| Compound | Symmetry | System | Functional | Remark | Result |
|---|---|---|---|---|---|
| GeSi3 | P-4m2 | interstitial magnesium atom (Mg_i) | a hydrogen-like model (on r2SCAN's band mass) | a hydrogen-like estimate | defect's donor level, below the conduction-band bottom 0.03 eV; defect's deepest level, from the nearer band edge 0.12 eV |
| MgCd3S4 | P-43m | Li on Mg's site | r2SCAN+rVV10, against HSE06's band edges | - | defect's donor level, below the conduction-band bottom 2.36 eV; defect's acceptor level, above the valence-band top 0.50 eV; defect's deepest level, from the nearer band edge 0.50 eV |
| Bi2Te3 | C2/m | interstitial Mg | a hydrogen-like model (on r2SCAN+rVV10's band mass) | a hydrogen-like estimate | defect's donor level, below the conduction-band bottom 0.00 eV; defect's deepest level, from the nearer band edge 0.00 eV |
| GaN | - | gallium-site vanadium | r2SCAN, against HSE06's band edges | - | defect's donor level, below the conduction-band bottom 1.21 eV; depth of V's deepest level 1.37 eV |
| Sn5W8O22 | P63/m | Ru on W's site | r2SCAN, against HSE06's band edges | - | defect's donor level, below the conduction-band bottom 1.68 eV; defect's acceptor level, above the valence-band top 1.63 eV; defect's deepest level, from the nearer band edge 0.73 eV; peak of the defect's emission 1.22 eV; defect's classical barrier to capture 0.90 eV |
| In4Te3 | Pnnm | interstitial Be | a hydrogen-like model (on r2SCAN+rVV10's band mass) | a hydrogen-like estimate | defect's donor level, below the conduction-band bottom 0.00 eV; defect's deepest level, from the nearer band edge 0.01 eV |
| ZrO2 | Pca2_1 | zirconium-site scandium (Sc_Zr) | r2SCAN, against HSE06's band edges | - | defect's donor level, below the conduction-band bottom 4.56 eV; defect's deepest level, from the nearer band edge 0.94 eV; defect's acceptor level, above the valence-band top 0.94 eV |
| BaMo3O10 | P2_1/c | molybdenum-site tantalum (Ta_Mo) | r2SCAN, against HSE06's band edges | - | defect's donor level, below the conduction-band bottom 2.17 eV; defect's acceptor level, above the valence-band top 1.59 eV; defect's deepest level, from the nearer band edge 1.59 eV |
| Y3BiO6 | R-3 | bismuth-site silver (Ag_Bi) | r2SCAN, against HSE06's band edges | - | defect's donor level, below the conduction-band bottom 3.03 eV; defect's acceptor level, above the valence-band top 0.89 eV; defect's deepest level, from the nearer band edge 0.89 eV |
| Li8TaNb7O24 | R3 | niobium-site vanadium | r2SCAN, against HSE06's band edges | - | defect's donor level, below the conduction-band bottom 3.81 eV; defect's acceptor level, above the valence-band top 3.48 eV; defect's deepest level, from the nearer band edge 1.56 eV; peak of the defect's emission 2.37 eV; defect's classical barrier to capture 1.28 eV |
| X2-Y2SiO5 | C2/c | silicon-site iron (Fe_Si) | r2SCAN, against HSE06's band edges | - | defect's donor level, below the conduction-band bottom 4.91 eV; defect's acceptor level, above the valence-band top 2.40 eV; defect's deepest level, from the nearer band edge 2.40 eV; peak of the defect's emission 2.80 eV; defect's classical barrier to capture 1.50 eV |
| MgTa2N4 | Cmcm | interstitial C | a hydrogen-like model (on r2SCAN's band mass) | a hydrogen-like estimate | defect's donor level, below the conduction-band bottom 0.00 eV; defect's deepest level, from the nearer band edge 0.02 eV |
| V2O5 | C2/m | vanadium-site iron (Fe_V) | r2SCAN+rVV10, against HSE06's band edges | - | defect's donor level, below the conduction-band bottom 2.11 eV; defect's acceptor level, above the valence-band top 2.08 eV; defect's deepest level, from the nearer band edge 1.05 eV |
| MgV2O6 | C2/m | magnesium-site nickel (Ni_Mg) | r2SCAN, against HSE06's band edges | - | defect's donor level, below the conduction-band bottom 3.00 eV; defect's acceptor level, above the valence-band top 3.60 eV; defect's deepest level, from the nearer band edge 1.22 eV; peak of the defect's emission 2.26 eV; defect's classical barrier to capture 1.71 eV |
| dmitryivanovite (CaAl2O4) | - | aluminum-site beryllium (Be_Al) | r2SCAN, against HSE06's band edges | - | defect's donor level, below the conduction-band bottom 5.24 eV; peak of the defect's emission 3.14 eV; defect's classical barrier to capture 1.67 eV |
| orthorhombic SiSe2 | Ibam | selenium-site fluorine (F_Se) | r2SCAN+rVV10, against HSE06's band edges | - | defect's donor level, below the conduction-band bottom 1.64 eV; defect's acceptor level, above the valence-band top 1.80 eV; defect's deepest level, from the nearer band edge 0.98 eV |
| BaSb2O6 | P-31m | interstitial hydrogen atom (H_i) | r2SCAN, against HSE06's band edges | - | defect's donor level, below the conduction-band bottom 0.95 eV; defect's deepest level, from the nearer band edge 0.95 eV; formation energy of interstitial H⁺ at the valence-band top, from H2 gas -2.35 eV |
| Cd4ZnTe5 | I-4 | Te vacancy | r2SCAN+rVV10, against HSE06's band edges | - | defect's donor level, below the conduction-band bottom 0.96 eV; defect's deepest level, from the nearer band edge 0.72 eV |
| Mg4Nb2O9 | P-3c1 | interstitial Li | r2SCAN, against HSE06's band edges | - | defect's donor level, below the conduction-band bottom 0.92 eV; defect's deepest level, from the nearer band edge 0.92 eV |
| NiSi64 | R-3m | nickel-site thallium (Tl_Ni) | a hydrogen-like model (on r2SCAN's band mass) | a hydrogen-like estimate | defect's donor level, below the conduction-band bottom 0.05 eV; defect's deepest level, from the nearer band edge 0.05 eV |
| Cu2CdSiS4 | Pmn21 | interstitial Zn | r2SCAN, against HSE06's band edges | - | defect's donor level, below the conduction-band bottom 0.72 eV; defect's deepest level, from the nearer band edge 0.72 eV |
| beta-SnS | - | interstitial bromine atom (Br_i) | a hydrogen-like model (on r2SCAN+rVV10's band mass) | a hydrogen-like estimate | defect's donor level, below the conduction-band bottom 0.00 eV; defect's deepest level, from the nearer band edge 0.00 eV |
| BaTa6O16 | Amm2 | tantalum-site titanium (Ti_Ta) | r2SCAN, against HSE06's band edges | - | defect's donor level, below the conduction-band bottom 3.06 eV; defect's acceptor level, above the valence-band top 0.63 eV; defect's deepest level, from the nearer band edge 0.63 eV |
| BaMgO2 | P3_121 | interstitial iron atom (Fe_i) | r2SCAN, against HSE06's band edges | - | defect's donor level, below the conduction-band bottom 0.67 eV; defect's deepest level, from the nearer band edge 1.92 eV |